Computed values

When the originally bare (10-10) face of wurtzite-type ZnO after uptake of 0.7 HBr molecules per square nanometer (1.34 nm² cell) is calculated with r2SCAN+rVV10, the Q_Bader (mean, before modification) of surface Zn that ends up bonded to 1 added Br is 1.24 e, the final-state mean Bader charge of surface zinc bonded to 1 added Br is 1.25 e, the pre-modification average Zn–O back-bond distance (bonds that remain unbroken) at surface Zn sites that bind 1 added Br is 1.888 Å and the dbb(Zn–O), mean over intact back bonds, after modification, surface Zn bonded to 1 added Br is 1.970 Å.
We ran LAK on r2SCAN geometries on an H atom (neighbours Ga at 2.04 Å (which has 4 O), Ga at 2.14 Å (4 O); nearest O at 2.00 and 2.09 Å) with the most spin in its sphere at interstitial H (charge 0; as H on metal; nearest metals Ga at 2.0 Å, Ga at 2.1 Å, Ga at 2.3 Å, Ga at 2.5 Å and Ga at 3.0 Å) in amorphous oxide of Ga and Zn in the atomic ratio 5:1 (remark: a learned potential made the glass; this form is never the stable one in HSE06) and found that its one-third of the trace of the ¹H hyperfine tensor is 1125 MHz, its ¹H HFCC (smallest-magnitude principal component) is 1117 MHz, its second-strongest principal hyperfine coupling to the hydrogen-1 nucleus is 1125 MHz and its largest-magnitude principal value of the ¹H hyperfine tensor is 1134 MHz.
When (cyclopentadienyl)tris(dimethylamido)hafnium adsorbed on a full inhibitor layer of diethyl sulfide (bound by Et2S → C2H5S* + C2H5*; 2.7 per nm²), less one molecule per cell, on clean W(110) (1.48 nm² cell) is calculated with r2SCAN+rVV10 (remark: not checked against measurements; the inhibitors move aside, over an unknown barrier), the non-dissociative adsorption energy (negative if bound) is -1.09 eV.
When gaseous W(C6H6)(CO)2 (name: (benzene)dicarbonyltungsten) is calculated with ωB97M-V//ωB97X-D3(BJ) (remark: not checked against measurements), the vertical ionization energy is 6.82 eV, the adiabatic ionization energy is 6.61 eV, the vertical EA is 1.05 eV and the AEA is 1.35 eV.
When (1-ethyl-1,4-cyclohexadiene)(ethylbenzene)ruthenium adsorbed on a full inhibitor layer of acetic acid (bound by AcOH + OH* → C2H3O2* + H2O; 3.4 per nm²), less one molecule per cell, on amorphous SiO₂ with 4.1×10¹⁴ OH/cm² (1.45 nm² cell, gas at 10 Pa) is calculated with transition-state theory on rev-vdW-DF2//r2SCAN+rVV10 (remark: not checked against measurements; crowded by its periodic images; one patch of a glass that a learned potential made; the slab has a lower form; with estimated vibrations), the lg θeq for molecular adsorption at 250 °C, with no reactions considered is -8.9.
We ran RPBE//rev-vdW-DF2 on NH₃(ads) → NH₂(ads) + H(ads) on Rh(111) at a Cl precoverage of 4.0 nm⁻² (1.01 nm² cell) and found that its Ea from the adsorbed reactant is 1.60 eV, its ETS − E(separately adsorbed products) is 1.00 eV, its energy of the activated complex relative to the reactant in the gas phase is 1.09 eV and its ΔETS relative to the clean surface (gas-phase reference for both) is 0.16 eV.
We ran r2SCAN+rVV10 on a Cl-for-Se substitution in GeAsSe [Pnna] and found that its number of unpaired electrons in the +1 charge state is 0.0, its number of unpaired electrons in the 0 charge state is 1, its number of unpaired electrons in the -1 charge state is 0.0 and its m_loc(Cl), q = 0, PAW-sphere projection is 0.10 Bohr magnetons.
When *CH₃NC(CH₂)NCH₃ → *CH₃NC(CH₂)NCH₂ + *H over Ru(10-11) is calculated with harmonic transition-state theory on r2SCAN+rVV10//rev-vdW-DF2 (remark: the same calculation in rev-vdW-DF2 missed its lab check on barriers), the log10 of the forward rate coefficient in s⁻¹ at 200 °C is 8.2, the log10 of the forward rate coefficient in s⁻¹ at 300 °C is 9.0, the log10 of the forward rate coefficient in s⁻¹ at 400 °C is 9.6 and the log10 kb (s⁻¹ per site, unit coverages) at 300 °C is 5.8.
We ran RPBE//rev-vdW-DF2 on decomposition of adsorbed CH₃C(C)O to adsorbed CH₃CO and adsorbed atomic carbon on the Ir(111) surface and found that its Ea from the adsorbed reactant is 0.95 eV.
When MoO(acac)* → Mo(acac)* + O* on the Mo(321) surface (acac: acetylacetonate) is calculated with rev-vdW-DF2 (remark: this method missed its lab check; the barrier may be far too high, as the path may not begin at the reactant's lowest pose), the Ea from the adsorbed reactant is 1.22 eV.
When a Zr atom (bonded to 4 N) of gaseous tetrakis(ethylmethylamido)zirconium (Zr(NEtMe)4) (isolated molecule) is calculated with HSE06 ΔSCF on r2SCAN+rVV10 geometries (remark: its lab check passed, but lacked some of these elements; less sure for a transition metal in a compound), the shift in Zr 3d5/2 core ionisation energy relative to zirconium attached to 4 Cl in ZrCl₄ gas is -4.20 eV.
When Nb on Si's site in zinc-blende GeSi [F-43m] is calculated with DD-RSH-CAM (remark: a charge may not be stable), the highest stable charge state is 1 e.
We ran r2SCAN on HSE06 geometries on interstitial Fe in 4H-SiC [P63mc] (4H polytype, charge +1, spin 3/2, about C3v symmetry, nucleus: Si with 4 C at 1.81 to 2.01 Å and 1 Fe at 2.15 Å, 2.15 Å from the atom with the most spin, mean of 3 alike) and found that its atomic spin population (Voronoi partitioning) is 0.011 electrons.
We ran optB88-vdW//rev-vdW-DF2 on the (011) surface of TiSi [Pnma] (outer planes as cut: Si2/Ti2/Ti2/Si2 at depths of 0.0/0.8/1.5/2.3 Å, axes: 6.5 × 3.6 × 5.0 Å) (remark: not checked against measurements) and found that its electron work function is 4.7 eV.
We ran r²SCAN on a free-standing 1.09 nm diameter [110] nanowire of Nb [Im-3m] (24 atoms per repeat) (remark: this method missed its lab check on elements' work functions; magnetic here, unlike the bulk, perhaps spuriously) and found that its work function is 3.58 eV.
We ran r²SCAN on an O atom (bonded to 2 In and 3 Zn; 3.39 Å from the defect) at an O vacancy holding one H (charge +1; as H on metal; the missing O was bonded to 1 In, 1 Ga and 1 Zn; nearest metals Ga at 1.7 Å, Zn at 2.0 Å, In at 2.3 Å, Ga at 2.8 Å and Ga at 3.3 Å) in amorphous InGaZnO4 of low density (5.53 g/cm³) (remark: not checked against measurements; a learned potential made the glass; includes a lasting rearrangement of the glass; without the cell's charged background, about 0.2 eV higher per unit of positive charge; with the core hole its sign may differ) and found that its O 1s binding energy shift in the initial-state approximation, relative to the O mean in the pristine film is 0.29 eV and its change in the atom's initial-state O 1s binding energy on introducing the defect is 0.08 eV.
When the reaction [C6H5S]* + HfCl4 → Cl* + [C6H5S]HfCl3 at a full inhibitor layer of benzenethiol (bound by PhSH + NH2* → C6H5S* + NH3; 3.4 per nm²) on amorphous Si3N4 with 4.3 NH2 and 4.3 NH per nm² (1.16 nm² cell) is calculated with r2SCAN+rVV10 (remark: not checked against measurements; its edge-sharing tetrahedra may be unusually reactive; one patch of a glass that a learned potential made; the slab has a lower form), the energy of the transition state with respect to the separated reactants is 1.63 eV, the activation energy from the adsorbed state is 2.09 eV, the E(adsorbed products) − E(separated reactants) is 0.15 eV and the energy of the separated products relative to the separated reactants is 0.56 eV.
When a pair of neutral He and V atoms in vacuum (lowest electronic state found, relative to the separate atoms) is calculated with scalar-relativistic PBE0 (remark: not checked against measurements), the interatomic potential at 0.6 Å is 75.46 eV, the interatomic potential at 0.7 Å is 47.49 eV, the interatomic potential at 0.8 Å is 30.60 eV, the interatomic potential at 0.9 Å is 19.73 eV, the interatomic potential at 1 Å is 12.62 eV and the interatomic potential at 1.1 Å is 7.981 eV.
When zb-AlN:Y with Y on 16.7% of cation sites (stress-free, one quasi-random Al40Y8N48 cell) is calculated with GGA-PBEsol (remark: not checked against measurements), the energy referenced to the wurtzite polymorph is -6.8 meV per formula unit.
We ran r2SCAN+rVV10 + spin-orbit coupling on O adsorbed on free-standing single-layer GaS (remark: the same atoms are lower as another defect; such values missed their lab check) and found that its (0/-) charge transition level above the VBM is 3.03 eV, its (0/-) charge transition level below the CBM is -0.23 eV, its defect level ε(0/-1) with respect to the vacuum level is -3.46 eV, its (-/2-) charge transition level above the VBM is 3.44 eV, its (-/2-) charge transition level below the CBM is -0.64 eV and its defect level ε(-1/-2) with respect to the vacuum level is -3.05 eV.
We ran r2SCAN+rVV10 on the band of the rock of CH3 bonded to N (mixed with the Hf-N stretch of N bonded to two C and Hf; the 3rd highest in wavenumber of 3 such; one mode per cell) at the reacting site after the step N-H* + Hf(NMe2)4 → N-Hf(NMe2)3* + HNMe2 on AlN(10-10) with 1 ML NH₂ atop surface Al and 1 ML H atop surface N (one per site) (0.9 nm² cell) (remark: not checked against measurements; noisy force constants; the product may have lower forms) and found that its infrared band strength per cell for out-of-plane polarisation is 4.8 km/mol.
We ran ωB97M-V/SMD//B3LYP-D4 with no outer waters on [Ge(C₄H₄O₆)(OH)₂(H₂O)](aq) (trigonal bipyramidal, singlet, ligand bound by 1 alcohol O and 1 carboxyl O, protonated at alcohol O and carboxyl O; ligand, in any protonation state: L-tartrate) and found that its Wiberg bond order from Ge to the ligand's alcohol O is 0.68, its WBI of the Ge–O bond to the ligand's carboxyl group is 0.52, its WBO(Ge–OH) is 0.78 and its WBI for the Ge–O_water bond is 0.34.
We ran ωB97M(2)//PBE0-D3(BJ) on the gas-phase reaction AlH3(PH3) → AlH3 + PH3 (remark: this method missed its lab check) and found that its BDE_298 is 55.1 kJ/mol.
When the ligand transfer F* + TiCl4 → Cl* + TiFCl3, which hands Cl to a top Zr atom (originally bonded to 6 F) on β-ZrF4(100) (1.54 nm² cell) is calculated with r2SCAN+rVV10, the product-state length of the new Cl-Zr bond is 2.32 Å.
We ran PBEsol on HSE06 geometries on an O vacancy (charge +2; 5.2 Å into the amorphous InGaZnO4 from the interface; nearest its centre are In at 2.1 Å, O at 2.2 Å and O at 2.4 Å) in a stack of amorphous InGaZnO₄ with an amorphous HfO₂ overlayer (remark: atoms' shifts narrowly missed their lab check; one small model of the interface; includes a wider rearrangement of the stack; atoms move off their sites) and found that its In 3d ΔBE due to the defect (initial state, single atom, r = 2.1 Å from the defect centre) is 0.39 eV, its O 1s ΔBE due to the defect (initial state, single atom, r = 2.2 Å from the defect centre) is 0.39 eV, its O 1s ΔBE due to the defect (initial state, single atom, r = 2.4 Å from the defect centre) is 0.35 eV, its Zn 2p ΔBE due to the defect (initial state, single atom, r = 2.6 Å from the defect centre) is 0.44 eV, its In 3d ΔBE due to the defect (initial state, single atom, r = 2.6 Å from the defect centre) is 0.53 eV and its O 1s ΔBE due to the defect (initial state, single atom, r = 2.6 Å from the defect centre) is -0.63 eV.
We ran HSE06 on r2SCAN+rVV10 geometries on a free-standing (101) film of 8 cation layers cut from polar orthorhombic (Pca21) ZrO2 (polar axis c, at +1.5% biaxial strain, with 1 × (OH⁻ added on the positive face and H⁺ added on the negative face) per 38 Å² cell) (remark: this method missed its lab check; sensitive to the arrangement of H; the k-mesh can miss a band edge) and found that its bulk-based ionization potential (IP) of the positive polar face is 8.25 eV and its ionization energy (IE) from the bulk VBM at the face with negative polarization charge is 6.59 eV.
When a Si atom (bonded to 2 O at 1.62 to 1.65 Å and 2 Si at 2.38 to 2.40 Å; 0.3 Å into the Si from the Si/SiO2 interface at the channel's lower face) in a stack of HfO₂/SiO₂ gate stack on Si(001) is calculated with PBEsol ΔSCF on HSE06 geometries (remark: atoms' shifts narrowly missed their lab check; one small model of the interface; the frozen core made Si's shifts 12% too large in test molecules), the ΔBE(Si 2p) vs. the mean in the Si interior is 1.64 eV, the Si 2p XPS shift (initial-state part, referenced to the average peak position inside the Si) is 0.99 eV and the final-state contribution to the Si 2p core-level shift relative to the mean line inside the silicon is 0.65 eV.
When the reaction Ru(tmm)(CO)3 → Ru(tmm)(CO)2* + CO (Ru(tmm)(CO)3 = tricarbonyl(trimethylenemethane)ruthenium) at a full inhibitor layer of acetylacetone (enol) (bound by Hacac + OH* → C5H7O2* + H2O; 3.6 per nm²), less one molecule per cell, on amorphous Al₂O₃ with 7.2×10¹⁴ OH/cm² (1.11 nm² cell) is calculated with rev-vdW-DF2//r2SCAN+rVV10 (remark: not checked against measurements; one patch of a glass that a learned potential made; the slab has a lower form), the E(adsorbed products) − E(separated reactants) is 1.75 eV and the energy of the separated products relative to the separated reactants is 1.76 eV.
When an O atom (bonded to 4 In at 2.16 to 2.32 Å) in amorphous In-Zn oxide (In:Zn = 1:3) (defect-free, quenched sample 1) is calculated with r²SCAN (remark: such values missed their lab check; a learned potential made the glass), the C_Q (e²qQ/h) of ¹⁷O is -2.22 MHz and the asymmetry parameter of the nuclear quadrupole interaction is 0.23.
When the dissociation of adsorbed SiBr₃CH₃ into adsorbed SiBr₂CH₃ and adsorbed Br on the Si-terminated (021) surface of C49-TiSi₂ (indexed with a < c < b) is calculated with harmonic transition-state theory on RPBE//rev-vdW-DF2, the log10 kb (s⁻¹ per site, unit coverages) at 300 °C is -0.4 and the log10 of the reactive sticking coefficient at 300 °C is -14.0.
When the gas-phase dissociative ionization e⁻ + SnMe3(SiMe3) → SnMe2(SiMe3) + CH3⁺ + 2 e⁻ is calculated with PBE0-D3(BJ)//ωB97X-D3(BJ) (remark: not checked against measurements), the reaction threshold energy from thermochemistry at 0 K is 12.78 eV.
When a C atom (bonded to H, O and C, and to O of the surface) of intact adsorbed butanal on hydroxylated (-111) surface of monoclinic HfO₂ with 2.3 terminal and 2.3 bridging OH groups per nm² (coverage 0.76 per nm²) is calculated with r2SCAN on r2SCAN+rVV10 geometries (remark: a bond of the surface opens), the Bader charge on C in the ground state is 1.07 e, the Bader charge of C with the core hole (hole charge included) is -0.03 e and the adsorbate Bader electron gain in the core-hole state (overstates charge transfer) is 0.62.